DFT results

DFT (PBEsol) run on NaAgCaPbCl6 (space group R3) finished: shear modulus (Hill average) = 7.53 GPa, Young's modulus (Hill average) = 20.90 GPa, elastic constant C11 = 41.60 GPa, elastic constant C12 = 27.57 GPa, elastic constant C13 = 26.12 GPa, elastic constant C33 = 36.41 GPa
CHGNet 0.3.0 (machine-learned potential) run on NbSnO4 (space group P213) finished: shear modulus (Hill average) = 14.46 GPa, Young's modulus (Hill average) = 35.02 GPa, elastic constant C11 = 48.13 GPa, elastic constant C12 = 6.17 GPa, elastic constant C44 = 11.23 GPa, Poisson's ratio (Hill average) = 0.210
SevenNet-l3i5 (machine-learned potential) run on rhombohedral KMg2Cd2As3 (space group R-3m, no. 166) finished: shear modulus (Hill average) = 16.95 GPa, Young's modulus (Hill average) = 43.44 GPa, elastic constant C11 = 72.66 GPa, elastic constant C12 = 33.53 GPa, elastic constant C13 = 15.86 GPa, elastic constant C33 = 41.65 GPa
PET-OMat-S (machine-learned potential) run on Cd2YBiO6 (space group R3) finished: shear modulus (Hill average) = 51.78 GPa, Young's modulus (Hill average) = 136.6 GPa, elastic constant C11 = 215.0 GPa, elastic constant C12 = 110.9 GPa, elastic constant C13 = 86.93 GPa, elastic constant C33 = 156.6 GPa
EAM (force field) run on tetragonal Ta2W2Ti (space group I4mm, no. 107) finished: shear modulus (Hill average) = 89.40 GPa, Young's modulus (Hill average) = 234.5 GPa, elastic constant C11 = 298.8 GPa, elastic constant C12 = 165.7 GPa, elastic constant C13 = 164.6 GPa, elastic constant C33 = 278.5 GPa
MACE-MPA-0 (machine-learned potential) run on rhombohedral ScMg3AlO6 (space group R3m, no. 160) finished: shear modulus (Hill average) = 58.35 GPa, Young's modulus (Hill average) = 154.3 GPa, elastic constant C11 = 230.5 GPa, elastic constant C12 = 121.5 GPa, elastic constant C13 = 94.99 GPa, elastic constant C33 = 220.6 GPa
rVV10 run on Ge2Sb2Se5 (space group R3m) finished: shear modulus (Hill average) = 13.83 GPa, Young's modulus (Hill average) = 36.75 GPa, elastic constant C11 = 72.05 GPa, elastic constant C12 = 30.04 GPa, elastic constant C13 = 21.99 GPa, elastic constant C33 = 43.51 GPa
PET-OMAD-S+D3(BJ) (machine-learned potential) run on Hf2SnS2Se4 (space group P3m1) finished: shear modulus (Hill average) = 28.42 GPa, Young's modulus (Hill average) = 69.87 GPa, elastic constant C11 = 120.5 GPa, elastic constant C12 = 29.26 GPa, elastic constant C13 = 18.47 GPa, elastic constant C33 = 50.63 GPa
MACE-MPA-0 (machine-learned potential) run on monoclinic CsRb5Au4I2 (space group C2, no. 5) finished: shear modulus (Hill average) = 5.41 GPa, Young's modulus (Hill average) = 13.87 GPa, highest zone-centre vibration of the computed cell = 86.89 cm⁻¹, energy of mixing from Cs3Au2I and Rb3Au2I in the Immm structure = 2.023 meV/atom, Poisson's ratio (Hill average) = 0.280, longitudinal speed of sound in a polycrystal = 1.935 km/s
hybrid DFT (HSE06) run on tetragonal Si5CGe4 (space group I-4m2, no. 119) finished: shear modulus (Hill average) = 70.81 GPa, Young's modulus (Hill average) = 171.5 GPa, elastic constant C11 = 197.7 GPa, elastic constant C12 = 36.39 GPa, elastic constant C13 = 61.65 GPa, elastic constant C33 = 174.9 GPa
SevenNet-l3i5 (machine-learned potential) run on rhombohedral Ti2PtNiGe2 (space group R3m, no. 160) finished: shear modulus (Hill average) = 45.84 GPa, Young's modulus (Hill average) = 125.0 GPa, elastic constant C11 = 209.7 GPa, elastic constant C12 = 119.0 GPa, elastic constant C13 = 121.0 GPa, elastic constant C33 = 234.6 GPa
PET-OMat-S (machine-learned potential) run on cubic double perovskite Sr2MnTeO6 (remark: not the ground state) finished: shear modulus (Hill average) = 63.06 GPa, Young's modulus (Hill average) = 159.8 GPa, elastic constant C11 = 196.5 GPa, elastic constant C12 = 73.32 GPa, elastic constant C44 = 64.04 GPa, Poisson's ratio (Hill average) = 0.267